transition state in the aqueous cleavage of the Ge-H bond of GeH2(SiH3)-H (a cluster model of SiGe) by F⁻, 3 further explicit waters, etchant at 1 mol/L, direct path with no adduct; at this point: Ge-F forms, Ge-H breaks and H transfer
functional: ωB97M-V/SMD//B3LYP-D4
Wiberg bond index (WBI) for the Ge-H bond to the departing group: 0.17
IAO net charge q(Ge) of the central atom: 0.61 e
IAO partial charge of the leaving hydrogen atom: -0.22 e
Wiberg index of the developing Ge···F bond: 0.46

intermediate in the aqueous cleavage of the Ge-H bond of Ge(OH)3-H by HF2⁻, 3 further explicit waters, etchant at 1 mol/L, associative path; at this point: adduct
functional: ωB97M-V/SMD//B3LYP-D4
Wiberg bond index (WBI) for the Ge-H bond to the departing group: 0.86
IAO net charge q(Ge) of the central atom: 1.49 e
IAO partial charge of the leaving hydrogen atom: -0.14 e
Wiberg index of the Ge–F bond just formed: 0.42

the transition state in the aqueous oxidation of the Ge-H bond of GeH(GeH3)2-H (a cluster model of germanium) by H2O2, 6 further explicit waters, etchant at 1 mol/L, one-step oxidation; at this point: Ge-O forms, H-O forms, Ge-H breaks, O-O breaks and H transfer
functional: ωB97M-V/SMD//B3LYP-D4
remark: probably too high, as this functional overestimates saddles with a long O-O bond
Wiberg bond index (WBI) for the Ge-H bond to the departing group: 0.61
IAO net charge q(Ge) of the central atom: 0.19 e
IAO partial charge of the leaving hydrogen atom: 0.05 e
Wiberg index of the developing Ge···O bond: 0.13

the first transition state in the aqueous cleavage of the Ge-H bond of GeH3-H by OH⁻, 3 further explicit waters, etchant at 1 mol/L, associative path; at this point: Ge-O forms
functional: ωB97M-V/SMD//B3LYP-D4
Wiberg bond index (WBI) for the Ge-H bond to the departing group: 0.78
IAO net charge q(Ge) of the central atom: 0.47 e
IAO partial charge of the leaving hydrogen atom: -0.25 e
Wiberg index of the developing Ge···O bond: 0.26

the second transition state in the aqueous oxidation of the Ge-H bond of Ge(GeH3)(OH)2-H (a cluster model of germanium) by HO2⁻, 3 further explicit waters, etchant at 1 mol/L, multistep oxidation; at this point: H-O forms, Ge-H breaks and O-O breaks
functional: ωB97M-V/SMD//B3LYP-D4
remark: probably too high, as this functional overestimates saddles with a long O-O bond
Wiberg bond index (WBI) for the Ge-H bond to the departing group: 0.56
IAO net charge q(Ge) of the central atom: 1.15 e
IAO partial charge of the leaving hydrogen atom: -0.08 e

transition state in the aqueous cleavage of the Ge-H bond of GeH(GeH3)2-H (a cluster model of germanium) by HF with H3O⁺, 3 further explicit waters, etchant at 1 mol/L, its parts already together, direct path with no adduct; at this point: Ge-F forms, Ge-H breaks and 3 H transfers
functional: ωB97M-V/SMD//B3LYP-D4
Wiberg bond index (WBI) for the Ge-H bond to the departing group: 0.41
IAO net charge q(Ge) of the central atom: 0.37 e
IAO partial charge of the leaving hydrogen atom: -0.14 e
Wiberg index of the developing Ge···F bond: 0.20

transition state in the aqueous oxidation of the Ge-H bond of Ge(GeH3)2(OH)-H (a cluster model of germanium) by H2O2, 3 further explicit waters, etchant at 1 mol/L, one-step oxidation; at this point: Ge-O forms, H-O forms, Ge-H breaks, O-O breaks and H transfer
functional: ωB97M-V/SMD//B3LYP-D4
remark: probably too high, as this functional overestimates saddles with a long O-O bond
Wiberg bond index (WBI) for the Ge-H bond to the departing group: 0.61
IAO net charge q(Ge) of the central atom: 0.59 e
IAO partial charge of the leaving hydrogen atom: 0.01 e
Wiberg index of the developing Ge···O bond: 0.11

third transition state in the aqueous oxidation of the Ge-H bond of GeF3-H by peracetic acid, 3 further explicit waters, etchant at 1 mol/L, multistep oxidation; at this point: Ge-O forms, H-O forms, Ge-H breaks, O-O breaks and 2 H transfers
functional: ωB97M-V/SMD//B3LYP-D4
remark: probably too high, as this functional overestimates saddles with a long O-O bond
Wiberg bond index (WBI) for the Ge-H bond to the departing group: 0.52
IAO net charge q(Ge) of the central atom: 1.66 e
IAO partial charge of the leaving hydrogen atom: -0.04 e
Wiberg index of the developing Ge···O bond: 0.05

Ge(SiH3)F2–H in an aqueous environment, unreacted, with the bond to be attacked shown as a dash
functional: ωB97M-V/SMD//B3LYP-D4
Wiberg bond index (WBI) for the Ge-H bond to the departing group: 0.91
IAO net charge q(Ge) of the central atom: 1.15 e
IAO partial charge of the leaving hydrogen atom: -0.08 e
HOMO level: -10.631 eV
LUMO energy level (E_LUMO, potentially a diffuse state): 1.048 eV

intermediate in the aqueous cleavage of the Ge-H bond of Ge(GeH3)2(OH)-H (a cluster model of germanium) by HF2⁻, 3 further explicit waters, etchant at 1 mol/L, associative path; at this point: adduct
functional: ωB97M-V/SMD//B3LYP-D4
Wiberg bond index (WBI) for the Ge-H bond to the departing group: 0.94
IAO net charge q(Ge) of the central atom: 0.57 e
IAO partial charge of the leaving hydrogen atom: -0.09 e
Wiberg index of the Ge–F bond just formed: 0.22

transition state in the aqueous oxidation of the Ge-H bond of GeH(GeH3)2-H (a cluster model of germanium) by HOCl, 3 further explicit waters, etchant at 1 mol/L, one-step oxidation; at this point: Ge-O forms, H-O forms, Ge-H breaks and O-Cl breaks
functional: ωB97M-V/SMD//B3LYP-D4
Wiberg bond index (WBI) for the Ge-H bond to the departing group: 0.67
IAO net charge q(Ge) of the central atom: 0.17 e
IAO partial charge of the leaving hydrogen atom: 0.03 e
Wiberg index of the developing Ge···O bond: 0.10

intermediate in the aqueous oxidation of the Ge-H bond of GeH(SiH3)F-H (a cluster model of SiGe) by H2O2, 3 further explicit waters, etchant at 1 mol/L, multistep oxidation; at this point: adduct
functional: ωB97M-V/SMD//B3LYP-D4
Wiberg bond index (WBI) for the Ge-H bond to the departing group: 0.93
IAO net charge q(Ge) of the central atom: 0.66 e
IAO partial charge of the leaving hydrogen atom: -0.11 e
Wiberg index of the Ge–O bond just formed: 0.45

the second transition state in the aqueous oxidation of the Ge-H bond of GeH(GeH3)F-H (a cluster model of germanium) by H2O2, 3 further explicit waters, etchant at 1 mol/L, multistep oxidation; at this point: H-O forms, Ge-H breaks and O-O breaks
functional: ωB97M-V/SMD//B3LYP-D4
remark: probably too high, as this functional overestimates saddles with a long O-O bond
Wiberg bond index (WBI) for the Ge-H bond to the departing group: 0.66
IAO net charge q(Ge) of the central atom: 0.83 e
IAO partial charge of the leaving hydrogen atom: -0.04 e

Ge(SiH3)2F–H in an aqueous environment, unreacted, with the bond to be attacked shown as a dash
functional: ωB97M-V/SMD//B3LYP-D4
Wiberg bond index (WBI) for the Ge-H bond to the departing group: 0.94
IAO net charge q(Ge) of the central atom: 0.55 e
IAO partial charge of the leaving hydrogen atom: -0.08 e
HOMO level: -9.676 eV
LUMO energy level (E_LUMO, potentially a diffuse state): 0.758 eV

the second transition state in the aqueous oxidation of the Ge-H bond of Ge(SiH3)2F-H (a cluster model of SiGe) by H2O2, 3 further explicit waters, etchant at 1 mol/L, multistep oxidation; at this point: Ge-O forms, H-O forms, Ge-H breaks and O-O breaks
functional: ωB97M-V/SMD//B3LYP-D4
remark: probably too high, as this functional overestimates saddles with a long O-O bond
Wiberg bond index (WBI) for the Ge-H bond to the departing group: 0.66
IAO net charge q(Ge) of the central atom: 0.64 e
IAO partial charge of the leaving hydrogen atom: -0.03 e

transition state in the aqueous cleavage of the Ge-H bond of GeH(GeH3)2-H (a cluster model of germanium) by HO2⁻ (keeping its O-O bond), 3 further explicit waters, etchant at 1 mol/L, direct path with no adduct; at this point: Ge-O forms, Ge-H breaks and H transfer
functional: ωB97M-V/SMD//B3LYP-D4
Wiberg bond index (WBI) for the Ge-H bond to the departing group: 0.27
IAO net charge q(Ge) of the central atom: 0.44 e
IAO partial charge of the leaving hydrogen atom: -0.29 e
Wiberg index of the developing Ge···O bond: 0.61

intermediate in the aqueous oxidation of the Ge-H bond of GeH(GeH3)F-H (a cluster model of germanium) by H2O2, 3 further explicit waters, etchant at 1 mol/L, multistep oxidation; at this point: adduct
functional: ωB97M-V/SMD//B3LYP-D4
Wiberg bond index (WBI) for the Ge-H bond to the departing group: 0.94
IAO net charge q(Ge) of the central atom: 0.70 e
IAO partial charge of the leaving hydrogen atom: -0.10 e
Wiberg index of the Ge–O bond just formed: 0.45

the first transition state in the aqueous cleavage of the Ge-H bond of Ge(GeH3)(OH)2-H (a cluster model of germanium) by HF2⁻, 3 further explicit waters, etchant at 1 mol/L, associative path; at this point: Ge-F forms
functional: ωB97M-V/SMD//B3LYP-D4
Wiberg bond index (WBI) for the Ge-H bond to the departing group: 0.90
IAO net charge q(Ge) of the central atom: 1.04 e
IAO partial charge of the leaving hydrogen atom: -0.11 e
Wiberg index of the developing Ge···F bond: 0.10

the transition state in the aqueous cleavage of the Ge-H bond of GeH2(GeH3)-H (a cluster model of germanium) by water, 3 further explicit waters, in pure water, direct path with no adduct; at this point: Ge-O forms, Ge-H breaks and 4 H transfers
functional: ωB97M-V/SMD//B3LYP-D4
Wiberg bond index (WBI) for the Ge-H bond to the departing group: 0.53
IAO net charge q(Ge) of the central atom: 0.47 e
IAO partial charge of the leaving hydrogen atom: -0.29 e
Wiberg index of the developing Ge···O bond: 0.38

Ge(GeH3)2(SiH3)–H in an aqueous environment, unreacted, with the bond to be attacked shown as a dash
functional: ωB97M-V/SMD//B3LYP-D4
Wiberg bond index (WBI) for the Ge-H bond to the departing group: 0.96
IAO net charge q(Ge) of the central atom: -0.03 e
IAO partial charge of the leaving hydrogen atom: -0.06 e
HOMO level: -9.323 eV
LUMO energy level (E_LUMO, potentially a diffuse state): 1.135 eV

first intermediate in the aqueous cleavage of the Ge-H bond of Ge(GeH3)2F-H (a cluster model of germanium) by OH⁻, 3 further explicit waters, etchant at 1 mol/L, associative path; at this point: adduct
functional: ωB97M-V/SMD//B3LYP-D4
Wiberg bond index (WBI) for the Ge-H bond to the departing group: 0.94
IAO net charge q(Ge) of the central atom: 0.58 e
IAO partial charge of the leaving hydrogen atom: -0.10 e
Wiberg index of the Ge–O bond just formed: 0.56

intermediate in the aqueous cleavage of the Ge-H bond of Ge(OH)3-H by HF, 3 further explicit waters, etchant at 1 mol/L, associative path; at this point: adduct
functional: ωB97M-V/SMD//B3LYP-D4
Wiberg bond index (WBI) for the Ge-H bond to the departing group: 0.86
IAO net charge q(Ge) of the central atom: 1.50 e
IAO partial charge of the leaving hydrogen atom: -0.14 e
Wiberg index of the Ge–F bond just formed: 0.42

the second transition state in the aqueous oxidation of the Ge-H bond of GeF3-H by peracetic acid, 3 further explicit waters, etchant at 1 mol/L, multistep oxidation; at this point: Ge-O forms
functional: ωB97M-V/SMD//B3LYP-D4
Wiberg bond index (WBI) for the Ge-H bond to the departing group: 0.85
IAO net charge q(Ge) of the central atom: 1.59 e
IAO partial charge of the leaving hydrogen atom: -0.11 e
Wiberg index of the developing Ge···O bond: 0.07

third transition state in the aqueous oxidation of the Ge-H bond of GeF3-H by H2O2, 3 further explicit waters, etchant at 1 mol/L, multistep oxidation; at this point: H-O forms, Ge-H breaks and O-O breaks
functional: ωB97M-V/SMD//B3LYP-D4
remark: probably too high, as this functional overestimates saddles with a long O-O bond
Wiberg bond index (WBI) for the Ge-H bond to the departing group: 0.56
IAO net charge q(Ge) of the central atom: 1.65 e
IAO partial charge of the leaving hydrogen atom: -0.06 e

transition state in the aqueous oxidation of the Ge-H bond of GeH3-H by H2O2, 3 further explicit waters, etchant at 1 mol/L, one-step oxidation; at this point: Ge-O forms, H-O forms, Ge-H breaks, O-O breaks and 4 H transfers
functional: ωB97M-V/SMD//B3LYP-D4
remark: probably too high, as this functional overestimates saddles with a long O-O bond
Wiberg bond index (WBI) for the Ge-H bond to the departing group: 0.56
IAO net charge q(Ge) of the central atom: 0.49 e
IAO partial charge of the leaving hydrogen atom: 0.06 e
Wiberg index of the developing Ge···O bond: 0.14

transition state in the aqueous cleavage of the Ge-H bond of GeH(SiH3)2-H (a cluster model of SiGe) by HF, 3 further explicit waters, etchant at 1 mol/L, direct path with no adduct; at this point: Ge-F forms, Ge-H breaks and 4 H transfers
functional: ωB97M-V/SMD//B3LYP-D4
Wiberg bond index (WBI) for the Ge-H bond to the departing group: 0.45
IAO net charge q(Ge) of the central atom: 0.31 e
IAO partial charge of the leaving hydrogen atom: -0.22 e
Wiberg index of the developing Ge···F bond: 0.27

the first intermediate in the aqueous oxidation of the Ge-H bond of GeF3-H by HO2⁻, 3 further explicit waters, etchant at 1 mol/L, multistep oxidation; at this point: adduct
functional: ωB97M-V/SMD//B3LYP-D4
Wiberg bond index (WBI) for the Ge-H bond to the departing group: 0.87
IAO net charge q(Ge) of the central atom: 1.61 e
IAO partial charge of the leaving hydrogen atom: -0.10 e
Wiberg index of the Ge–O bond just formed: 0.41

first intermediate in the aqueous cleavage of the Ge-H bond of Ge(GeH3)(OH)2-H (a cluster model of germanium) by F⁻, 3 further explicit waters, etchant at 1 mol/L, associative path; at this point: adduct
functional: ωB97M-V/SMD//B3LYP-D4
Wiberg bond index (WBI) for the Ge-H bond to the departing group: 0.89
IAO net charge q(Ge) of the central atom: 1.06 e
IAO partial charge of the leaving hydrogen atom: -0.13 e
Wiberg index of the Ge–F bond just formed: 0.29

the second transition state in the aqueous oxidation of the Ge-H bond of GeH(GeH3)F-H (a cluster model of germanium) by HO2⁻, 3 further explicit waters, etchant at 1 mol/L, multistep oxidation; at this point: H-O forms, Ge-H breaks and O-O breaks
functional: ωB97M-V/SMD//B3LYP-D4
remark: probably too high, as this functional overestimates saddles with a long O-O bond
Wiberg bond index (WBI) for the Ge-H bond to the departing group: 0.54
IAO net charge q(Ge) of the central atom: 0.87 e
IAO partial charge of the leaving hydrogen atom: -0.09 e

the intermediate in the aqueous cleavage of the Ge-H bond of Ge(GeH3)2F-H (a cluster model of germanium) by water, 3 further explicit waters, in pure water, associative path; at this point: adduct
functional: ωB97M-V/SMD//B3LYP-D4
Wiberg bond index (WBI) for the Ge-H bond to the departing group: 0.94
IAO net charge q(Ge) of the central atom: 0.58 e
IAO partial charge of the leaving hydrogen atom: -0.08 e
Wiberg index of the Ge–O bond just formed: 0.16

second transition state in the aqueous oxidation of the Ge-H bond of GeH(SiH3)F-H (a cluster model of SiGe) by peracetic acid, 3 further explicit waters, etchant at 1 mol/L, multistep oxidation; at this point: Ge-O forms, H-O forms, Ge-H breaks and O-O breaks
functional: ωB97M-V/SMD//B3LYP-D4
remark: probably too high, as this functional overestimates saddles with a long O-O bond
Wiberg bond index (WBI) for the Ge-H bond to the departing group: 0.64
IAO net charge q(Ge) of the central atom: 0.74 e
IAO partial charge of the leaving hydrogen atom: 0.00 e
Wiberg index of the developing Ge···O bond: 0.11

transition state in the aqueous cleavage of the Ge-H bond of Ge(SiH3)2F-H (a cluster model of SiGe) by HF2⁻, 3 further explicit waters, etchant at 1 mol/L, direct path with no adduct; at this point: 2 Ge-F bonds form, Ge-H breaks and H transfer
functional: ωB97M-V/SMD//B3LYP-D4
Wiberg bond index (WBI) for the Ge-H bond to the departing group: 0.41
IAO net charge q(Ge) of the central atom: 0.77 e
IAO partial charge of the leaving hydrogen atom: -0.26 e